First-principles data

crystal  symmetry  method  result
Zn6Au3Ca2  P-62m  r²SCAN  reflectance (450 nm) 73 %; reflectance (550 nm) 75 %; reflectance (633 nm) 76 %; reflectance (650 nm) 76 %
Pd2CuAu2  C2/m  r²SCAN  energy of formation -0.10 eV per atom
Mo2CrTe6  C2/m  r²SCAN+rVV10  volume 25.6 Å³ per atom
ZnCoNaH6  P312  r²SCAN  quadrupole coupling size (Co) 23.9 MHz; highest NQR line (Co) 5.12 MHz; field gradient Vzz (Zn) 9.82 ×10²¹ V/m²; field gradient's asymmetry (Zn) 0.00; quadrupole coupling size (Zn) 29.0 MHz; highest NQR line (Zn) 8.69 MHz